Computed values

Compound, Symmetry, Theory, Result
K4Li2TiGe4O13, P4nc, r2SCAN, electron occupation of the 4p subshell per germanium atom 1.0; normalized first moment of the occupied Ge 4p projected density of states about the VBM -3.72 eV; electron occupation of the 2p subshell per oxygen atom 5.1; normalized first moment of the occupied O 2p projected density of states about the VBM -1.86 eV
Sn2GeF6, P-1, r2SCAN, electron occupation of the 4p subshell per germanium atom 1.0; normalized first moment of the occupied Ge 4p projected density of states about the VBM -3.66 eV; electron occupation of the 2p subshell per fluorine atom 5.6; normalized first moment of the occupied F 2p projected density of states about the VBM -4.33 eV